| Compound | Space group | Functional | Remark | ΔH_mix relative to Ni3Pd (I4/mmm) and Au3Pd (I4/mmm) [meV/atom] |
|---|---|---|---|---|
| Ni3Au3Pd2 | C222, no. 21 | LDA | doubtful: it includes the strain energy of another functional's geometry | 95.77 |